Within MS-PBEl, CdGeBi2 (#122) is found to have a density of states within about 0.2 eV of the Fermi energy of 0.131 states/eV per atom.